Computed values

Ba2GeO2Te2 (010) surface [P21/m], 15.9 Å film / GGA-PBEsol / surface energy σ 0.34 J m-2